1. NbO₄W (I4₁md): r²SCAN cell volume per atom 11.4 Å3/atom
2. CaY2O2 (I4/mmm): GGA-PBEsol cell volume per atom 25.4 Å3/atom
3. S₈Sn₂TaTi (P2/m): rev-vdW-DF2 cell volume per atom 21.5 Å3/atom
4. AgAuPd₂Sb₈ (I4/mmm): SevenNet-l3i5 (machine-learned potential) cell volume per atom 25.5 Å3/atom